Ba₂Mg₁₂In₇ (P3̄) by r²SCAN -> number of electrons in occupied 5p states per Ba atom 6.0, E_F-referenced center of mass of the occupied Ba 5p partial DOS -13.87 eV, number of electrons in occupied 5s states per In atom 1.7, E_F-referenced center of mass of the occupied In 5s partial DOS -5.60 eV, number of electrons in occupied 5p states per In atom 3.6, E_F-referenced center of mass of the occupied In 5p partial DOS -1.80 eV
Rb₂GeBr₅Cl (I4mm) by HSE06 -> calculated lowest direct bandgap 1.73 eV, calculated electronic band gap E_g with SOC included 1.67 eV